## orthorhombic HgNa2Cl4 (space group Cmmm, #65)
PBEsol results
ε∞ (isotropic average): 3.060
isotropically averaged refractive index n(λ → ∞): 1.749

## cubic Au7Pd (space group Fm-3m, #225)
LDA results
volume per atom: 16.3 A^3/atom

## HgMg2SSe2 (space group P3m1)
PET-MAD-S 1.6 (machine-learned potential) results
lowest optical phonon frequency at Γ (imaginary shown as negative): 32.36 cm⁻¹

## tetragonal PtMoO4 (space group I41md, #109), cell parameters taken from MnPtO4
r2SCAN results
lowest optical phonon frequency at Γ (imaginary shown as negative): -125.2 cm⁻¹

## orthorhombic Al2AsSbO8 (space group Cmmm, #65)
PBEsol results
remark: without LO-TO splitting
highest Γ-point phonon frequency: 834 cm⁻¹

## Gd3ScO (space group Pm-3m)
HSE06 results
remark: not the ground state; without LO-TO splitting
highest Γ-point phonon frequency: 254 cm⁻¹

## tetragonal Au2ScYMg (space group I-4m2, #119)
HSE06 results
formation energy from the elements: -0.63 eV/atom

## Hf4Ga2CN (space group P-3m1), on the lattice of Ti4Ga2CN
HSE06 results
near-Fermi-level density of states (DOS, window half-width ≈ 0.2 eV): 0.231 states/eV per atom

## trigonal TlNaS (space group P3m1, #156)
HSE06 results
calculated lowest direct band-gap energy E_dir: 2.226 eV
harmonic mean of the directional hole effective masses: 0.786 m_0
Voigt–Reuss–Hill shear modulus: 4.86 GPa
E_VRH: 12.53 GPa
stiffness matrix element C11: 26.32 GPa
stiffness matrix element C12: 6.60 GPa

## rhombohedral Sc4S3 (space group R-3m, #166)
rVV10 results
volume per atom: 19.3 A^3/atom

## LaPtGe2Sn (space group I4mm)
LDA results
calculated Eg: 0.00 eV

## hexagonal ZnW4GeC2 (space group P-6m2, #187)
HSE06 results
near-Fermi-level density of states (DOS, window half-width ≈ 0.2 eV): 0.328 states/eV per atom

## tetragonal ScGaLi2O4 (space group I-4, #82)
PBEsol results
Voigt–Reuss–Hill shear modulus: 32.80 GPa
E_VRH: 86.83 GPa
stiffness matrix element C11: 94.39 GPa
stiffness matrix element C12: 67.89 GPa
stiffness matrix element C13: 74.77 GPa

## monoclinic Hf2MgN (space group C2/m, #12)
HISS results
volume per atom: 17.1 A^3/atom

## tetragonal Ag2CuSc2 (space group I4/mmm, #139)
HSE06 results
volume per atom: 18.4 A^3/atom

## trigonal Ti3ZrO2S2 (space group P3m1, #156)
SevenNet-0 (machine-learned potential) results
remark: doubtful: it relaxed to a cell whose proportions differ from the given one's by over 8%
formation energy from the elements: -1.80 eV/atom